low-density a-InGaZnO₄ (ρ = 4.75 g/cm³), Ga atom (bonded to 4 O; 3.74 Å from the defect) at an O vacancy holding two H (charge +2; as one H on metal and a hydroxyl; the missing O was bonded to 1 In, 1 Ga and 1 Zn; nearest metals Ga at 1.8 Å, In at 2.1 Å, Zn at 2.6 Å, Ga at 3.1 Å and Zn at 3.8 Å) / LAK on r2SCAN geometries (remark: such values missed their lab check; a learned potential made the glass) / quadrupole interaction constant C_Q of the ⁷¹Ga nucleus -22.4 MHz